We ran r2SCAN with HSE06 band edges on Bi on Y's site in YAG (Y3Al5O12) [Ia-3d] (in the growth that favours it most, with chemical potentials relative to the elements of 0 eV for Bi and -6.69 eV for Y) (remark: not checked against measurements) and found that its charge-state +2 formation energy (E_F at the VB maximum) is -2.29 eV, its charge-state +1 formation energy (E_F at the VB maximum) is -1.14 eV, its charge-state 0 formation energy (E_F at the VB maximum) is 0.46 eV and its ΔH_f (E_F = E_VBM + E_g/2) is 0.46 eV.

We ran HSE06 hybrid DFT on a platinum interstitial in orthorhombic Si2CN4 [Aea2, no. 41] (chemical potentials referenced to the elemental phases) (remark: a lower state may be missing; a hybrid suits this metal reservoir poorly; not checked against measurements) and found that its charge-state -4 formation energy (E_F at the VB maximum) is 21.91 eV.

We ran r2SCAN with HSE06 band edges on a lithium substitutional on boron in monoclinic Al7BN8 [Cm, no. 8] (ordered alloy, at the chemical-potential limit that minimizes the defect formation energy, μ_Li = -0.66 eV and μ_B = -1.72 eV referenced to the elements) (remark: not converged with the cell's size; the host itself is unstable; the chemical potentials are unsure; not checked against measurements) and found that its charge-state +1 formation energy (E_F at the VB maximum) is 2.22 eV.

We ran r2SCAN+rVV10 with HSE06 band edges on Sr on Ge's site in cristobalite-like GeSe2 [I-42d] (in the growth that favours it most, with chemical potentials relative to the elements of -4.87 eV for Sr and -0.9 eV for Ge) (remark: not converged with the cell's size; an unsure finite-size correction; not checked against measurements) and found that its charge-state +4 formation energy (E_F at the VB maximum) is 1.91 eV and its charge-state +3 formation energy (E_F at the VB maximum) is 1.82 eV.

We ran r2SCAN+rVV10 with HSE06 band edges on Ge on Sb's site in Al2SbAs [P-4m2] (an ordered alloy, in the growth that favours it most, with chemical potentials relative to the elements of 0 eV for Ge and -0.48 eV for Sb) (remark: the defect may not keep this charge in a larger cell; not checked against measurements) and found that its charge-state +1 formation energy (E_F at the VB maximum) is 1.25 eV.

We ran r2SCAN+rVV10 with HSE06 band edges on an oxygen substitutional on arsenic in cubic ordered AlSb0.75As0.25 [P-43m, no. 215] (ordered alloy, at the chemical-potential limit that minimizes the defect formation energy, μ_O = -5.61 eV and μ_As = -1.22 eV referenced to the elements) (remark: not checked against measurements) and found that its charge-state +1 formation energy (E_F at the VB maximum) is 2.63 eV, its charge-state 0 formation energy (E_F at the VB maximum) is 3.43 eV, its charge-state -1 formation energy (E_F at the VB maximum) is 4.21 eV and its ΔH_f (E_F = E_VBM + E_g/2) is 3.35 eV.

We ran r2SCAN with HSE06 band edges on Re on Ta's site in Ta3N5 [Cmcm] (on the 8f site with 6 N neighbours at a mean 2.09 Å, with chemical potentials relative to the elements of 0 eV for Re and -1.68 eV for Ta) (remark: not checked against measurements) and found that its charge-state +2 formation energy (E_F at the VB maximum) is -0.33 eV, its charge-state +1 formation energy (E_F at the VB maximum) is 1.05 eV, its charge-state 0 formation energy (E_F at the VB maximum) is 2.72 eV, its charge-state -1 formation energy (E_F at the VB maximum) is 4.72 eV, its charge-state -2 formation energy (E_F at the VB maximum) is 6.90 eV and its charge-state -4 formation energy (E_F at the VB maximum) is 11.94 eV.

We ran r2SCAN with HSE06 band edges on Sr on In's site in ZnInGaO4 [R3m] (in the growth that favours it most, with chemical potentials relative to the elements of -5.3 eV for Sr and -2.98 eV for In) (remark: not checked against measurements) and found that its charge-state +1 formation energy (E_F at the VB maximum) is 2.49 eV.

We ran r2SCAN with HSE06 band edges on Rh on Al's site in InAl3P4 [P-43m] (an ordered alloy, in the growth that favours it most, with chemical potentials relative to the elements of -1.3 eV for Rh and -1.03 eV for Al) (remark: not checked against measurements) and found that its charge-state +2 formation energy (E_F at the VB maximum) is 1.54 eV, its charge-state +1 formation energy (E_F at the VB maximum) is 1.78 eV, its charge-state 0 formation energy (E_F at the VB maximum) is 2.60 eV, its charge-state -1 formation energy (E_F at the VB maximum) is 4.20 eV, its charge-state -2 formation energy (E_F at the VB maximum) is 6.26 eV and its ΔH_f (E_F = E_VBM + E_g/2) is 2.60 eV.

We ran r2SCAN with HSE06 band edges on a scandium substitutional on germanium in α-quartz GeO2 [P3_121, no. 152] (under the most favourable growth conditions for the dopant, Δμ_Sc = -8.32 eV and Δμ_Ge = -3.08 eV relative to the elemental phases) (remark: not converged with the cell's size; not checked against measurements) and found that its charge-state +3 formation energy (E_F at the VB maximum) is -0.64 eV and its charge-state +2 formation energy (E_F at the VB maximum) is 1.12 eV.

We ran r2SCAN+rVV10 with HSE06 band edges on a bromine substitutional on selenium in orthorhombic GeAsSe [Pnna, no. 52] (growth conditions Δμ_Br = 0 eV and Δμ_Se = 0 eV, measured from the elemental solids or gases) (remark: not checked against measurements) and found that its charge-state -3 formation energy (E_F at the VB maximum) is 7.27 eV.

When an erbium substitutional on aluminum in monoclinic ordered Ga0.125Al0.875N [Cm, no. 8] (ordered alloy, substitution at a 2a site surrounded by 4 nitrogen atoms on average 1.90 Å away, with erbium and aluminum chemical potentials of 0 and 0 eV referenced to the pure elements) is calculated with r2SCAN with HSE06 band edges (remark: not converged with the cell's size; the guest's 4f shell is frozen; not checked against measurements), the charge-state 0 formation energy (E_F at the VB maximum) is 1.27 eV and the charge-state -1 formation energy (E_F at the VB maximum) is 7.15 eV.

When a platinum interstitial in ordered Hf0.5Zr0.5O2 [Cmmm, no. 65] (at the chemical-potential limit giving the lowest formation energy, Δμ(Pt) = 0 eV (elemental reference)) is calculated with r2SCAN with HSE06 band edges (remark: a lower state may be missing; not checked against measurements), the charge-state +3 formation energy (E_F at the VB maximum) is -2.93 eV, the charge-state +2 formation energy (E_F at the VB maximum) is -1.05 eV, the charge-state +1 formation energy (E_F at the VB maximum) is 2.00 eV, the charge-state 0 formation energy (E_F at the VB maximum) is 4.50 eV, the charge-state -1 formation energy (E_F at the VB maximum) is 9.11 eV and the charge-state -2 formation energy (E_F at the VB maximum) is 12.57 eV.

When a nickel substitutional on aluminum in cubic ordered In0.25Al0.75As [P-43m, no. 215] (ordered alloy, at the chemical-potential limit that minimizes the defect formation energy, μ_Ni = -0.36 eV and μ_Al = -1.02 eV referenced to the elements) is calculated with r2SCAN with HSE06 band edges (remark: not converged with the cell's size; not checked against measurements), the charge-state +1 formation energy (E_F at the VB maximum) is 1.75 eV.

When a strontium substitutional on aluminum in monoclinic Al3YN4 [Cm, no. 8] (ordered alloy, Wyckoff position 2a, neighbors: 4 N, mean distance 1.96 Å, optimal growth conditions for incorporation on this site, element-referenced chemical potentials Sr: -0.75 eV, Al: -2.23 eV) is calculated with r2SCAN with HSE06 band edges (remark: a lower state may be missing; the host itself is unstable; the chemical potentials are unsure; not converged with the cell's size; not checked against measurements), the charge-state -1 formation energy (E_F at the VB maximum) is 2.51 eV and the ΔH_f (E_F = E_VBM + E_g/2) is 0.66 eV.

When a silicon interstitial in cubic ordered Mg0.25Zn0.75Se [P-43m, no. 215] (alloy with ordered site occupancies, growth conditions best suited to forming the defect, μ_Si − μ_Si(elemental) = 0 eV) is calculated with r2SCAN with HSE06 band edges (remark: a lower state may be missing; the guest may have taken a host atom's site; an unsure finite-size correction; not checked against measurements), the charge-state +4 formation energy (E_F at the VB maximum) is -0.62 eV.

When a silver substitutional on tellurium in paratellurite (TeO2) (under the most favourable growth conditions for the dopant, Δμ_Ag = 0 eV and Δμ_Te = -0.97 eV relative to the elemental phases) is calculated with r2SCAN with HSE06 band edges (remark: not checked against measurements), the charge-state +1 formation energy (E_F at the VB maximum) is 2.15 eV, the charge-state 0 formation energy (E_F at the VB maximum) is 3.56 eV, the charge-state -1 formation energy (E_F at the VB maximum) is 4.56 eV, the charge-state -2 formation energy (E_F at the VB maximum) is 6.06 eV, the charge-state -3 formation energy (E_F at the VB maximum) is 8.19 eV and the ΔH_f (E_F = E_VBM + E_g/2) is 1.89 eV.

When In on Zr's site in ZrO2 [P42/nmc] (with the pure elements as reservoirs) is calculated with HSE06 hybrid DFT (remark: a hybrid suits this metal reservoir poorly; not checked against measurements), the charge-state +1 formation energy (E_F at the VB maximum) is 6.21 eV.

We ran r2SCAN with HSE06 band edges on Mo on Si's site in ZrSiO4 [I41/amd] (in the growth that favours it most, with chemical potentials relative to the elements of -2.09 eV for Mo and -5.06 eV for Si) (remark: an unsure finite-size correction; not checked against measurements) and found that its charge-state -4 formation energy (E_F at the VB maximum) is 26.06 eV.

When a scandium substitutional on lead in galena (PbS) [Fm-3m, no. 225] (under the most favourable growth conditions for the dopant, Δμ_Sc = -3.59 eV and Δμ_Pb = 0 eV relative to the elemental phases) is calculated with r2SCAN+rVV10 with HSE06 band edges + a hydrogenic model with r2SCAN's band mass (remark: not checked against measurements), the charge-state 0 formation energy (E_F at the VB maximum) is 0.48 eV.

When Sc on Al's site in AlSb [F-43m] (in the growth that favours it most, with chemical potentials relative to the elements of -2.27 eV for Sc and -0.48 eV for Al) is calculated with r2SCAN+rVV10 with HSE06 band edges (remark: the defect may not keep this charge in a larger cell; not checked against measurements), the charge-state -2 formation energy (E_F at the VB maximum) is 5.74 eV.

We ran r2SCAN with HSE06 band edges on an arsenic interstitial in tetragonal ordered In0.5Al0.5P [P-4m2, no. 115] (at the chemical-potential limit giving the lowest formation energy, Δμ(As) = -0.02 eV (elemental reference)) (remark: a lower state may be missing; an unsure finite-size correction; not checked against measurements) and found that its charge-state +3 formation energy (E_F at the VB maximum) is 2.10 eV.

When a silicon substitutional on selenium in paraguanajuatite (Bi2Se3) (6c site, 3 Bi neighbors, mean distance 2.85 Å, chemical potentials giving the lowest formation energy: Δμ(Si) = -0.19 eV, Δμ(Se) = -0.73 eV (elemental references)) is calculated with r2SCAN+rVV10 with HSE06 band edges (remark: not checked against measurements), the charge-state +4 formation energy (E_F at the VB maximum) is 0.08 eV, the charge-state +3 formation energy (E_F at the VB maximum) is 0.80 eV, the charge-state +2 formation energy (E_F at the VB maximum) is 1.15 eV, the charge-state 0 formation energy (E_F at the VB maximum) is 2.01 eV, the charge-state -1 formation energy (E_F at the VB maximum) is 2.80 eV and the charge-state -2 formation energy (E_F at the VB maximum) is 3.52 eV.

When a vanadium substitutional on titanium in tetragonal perovskite TiPbO3 (under the most favourable growth conditions for the dopant, Δμ_V = -2.75 eV and Δμ_Ti = -4.66 eV relative to the elemental phases) is calculated with r2SCAN with HSE06 band edges (remark: not checked against measurements), the charge-state +1 formation energy (E_F at the VB maximum) is -1.30 eV, the charge-state 0 formation energy (E_F at the VB maximum) is 0.14 eV and the ΔH_f (E_F = E_VBM + E_g/2) is 0.14 eV.

We ran HSE06 hybrid DFT on interstitial Cu in luzonite Ga3AlAs4 [P-43m] (an ordered alloy, with the pure elements as reservoirs) (remark: a lower state may be missing; the guest may have taken a host atom's site; not checked against measurements) and found that its charge-state -1 formation energy (E_F at the VB maximum) is 3.66 eV.

When a carbon substitutional on oxygen in orthorhombic ordered Mg0.5Zn0.5O [Pmc2_1, no. 26] (ordered alloy, 2a site coordinated by 2 Mg and 2 Zn at an average distance of 1.98 Å, under the growth conditions most favorable for this defect, Δμ_C = 0 eV and Δμ_O = -3.28 eV relative to the elemental phases) is calculated with r2SCAN with HSE06 band edges (remark: the host itself is unstable; the chemical potentials are unsure; not checked against measurements), the charge-state +2 formation energy (E_F at the VB maximum) is 1.19 eV, the charge-state +1 formation energy (E_F at the VB maximum) is 3.18 eV, the charge-state 0 formation energy (E_F at the VB maximum) is 5.03 eV, the charge-state -1 formation energy (E_F at the VB maximum) is 8.26 eV, the charge-state -2 formation energy (E_F at the VB maximum) is 12.68 eV and the ΔH_f (E_F = E_VBM + E_g/2) is 5.03 eV.

We ran HSE06 hybrid DFT on a carbon substitutional on hafnium in zircon-type HfSiO4 (chemical potentials referenced to the elemental phases) (remark: a hybrid suits this metal reservoir poorly; not checked against measurements) and found that its charge-state +4 formation energy (E_F at the VB maximum) is 10.69 eV, its charge-state +2 formation energy (E_F at the VB maximum) is 11.68 eV, its charge-state +1 formation energy (E_F at the VB maximum) is 12.79 eV, its charge-state -1 formation energy (E_F at the VB maximum) is 17.93 eV, its charge-state -2 formation energy (E_F at the VB maximum) is 22.77 eV and its charge-state -3 formation energy (E_F at the VB maximum) is 28.46 eV.

We ran r2SCAN+rVV10 with HSE06 band edges on Pd on Mo's site in 3R-MoS2 [R3m] (in the growth that favours it most, with chemical potentials relative to the elements of -0.85 eV for Pd and -2.79 eV for Mo) (remark: a lower state may be missing; not checked against measurements) and found that its charge-state -1 formation energy (E_F at the VB maximum) is 3.88 eV, its charge-state -2 formation energy (E_F at the VB maximum) is 5.17 eV and its ΔH_f (E_F = E_VBM + E_g/2) is 3.17 eV.

We ran r2SCAN with HSE06 band edges on Ni on Al's site in Al8SbAs7 [F-43m] (an ordered alloy, on the 16e site with 3 As + 1 Sb neighbours at a mean 2.49 Å, in the growth that favours it most, with chemical potentials relative to the elements of -0.8 eV for Ni and -0.54 eV for Al) (remark: the defect may not keep this charge in a larger cell; not checked against measurements) and found that its charge-state +2 formation energy (E_F at the VB maximum) is 2.72 eV.

We ran HSE06 hybrid DFT on K on Al's site in GaAl3P4 [P-43m] (an ordered alloy, with the pure elements as reservoirs) (remark: not checked against measurements) and found that its charge-state -2 formation energy (E_F at the VB maximum) is 7.60 eV.

We ran r2SCAN+rVV10 with HSE06 band edges on a zinc interstitial in orthorhombic Sb2Se3 [Pnma, no. 62] (at the chemical-potential limit giving the lowest formation energy, Δμ(Zn) = -1.18 eV (elemental reference)) (remark: a lower state may be missing; not checked against measurements) and found that its charge-state +2 formation energy (E_F at the VB maximum) is -0.57 eV, its charge-state +1 formation energy (E_F at the VB maximum) is 0.67 eV, its charge-state 0 formation energy (E_F at the VB maximum) is 1.15 eV and its ΔH_f (E_F = E_VBM + E_g/2) is 0.84 eV.

We ran HSE06 hybrid DFT on interstitial Si in zinc-blende CdTe [F-43m] (with the pure elements as reservoirs) (remark: a lower state may be missing; the guest may have taken a host atom's site; not checked against measurements) and found that its charge-state +4 formation energy (E_F at the VB maximum) is 1.18 eV.